Simulation summary

Calculations on an O atom (bonded to 2 In and 1 Zn; 2.68 Å from the defect) at interstitial H (charge -1; as H on metal; nearest metals Zn at 1.6 Å, Zn at 1.7 Å, In at 3.2 Å, In at 3.2 Å and Ga at 3.3 Å) in amorphous InGaZnO4 with LAK on r²SCAN geometries (remark: such values missed their lab check; a learned potential made the glass; usually not the lowest form at this charge) yield a quadrupole coupling C_Q of ¹⁷O of 4.66 MHz.